First-principles data

At the r²SCAN+rVV10 level, the ligand transfer Cl* + Al(CH3)3 → CH3* + AlCl(CH3)2, which hands CH3 to the added Co atom (originally bonded to 4 Cl) on CoCl₂(101̄4) + 1 CoCl₂ unit (surface unit cell of 1.49 nm²) (remark: the saddle covers only part of the step) shows a carbon-cobalt distance in the transition-state geometry, for the bond that forms of 2.76 Å, an aluminum-chlorine distance in the transition-state geometry, for the bond that forms of 2.39 Å, an Al-C separation at the saddle point (bond broken in the reaction) of 1.99 Å, a Cl-Co separation at the saddle point (bond broken in the reaction) of 2.21 Å and a lower limit of the imaginary vibrational frequency at the transition state of 109 cm-1.